Computed values

XeF2 adsorbed on bare Cu2O(111), coverage 0.81 per nm², reacted: split into Xe (on Cu) and 2 × F (on Cu), 2 Xe-F bonds opened; r²SCAN+rVV10 (remark: the gap nearly closes, so it's sensitive to the cell and method; distant slab atoms move, so it may depend on the cell's size; the surface is metastable, as it has a lower form); shortest bond from adsorbate Xe to surface Cu 2.78 Å; shortest bond from adsorbate F to surface Cu 1.80 Å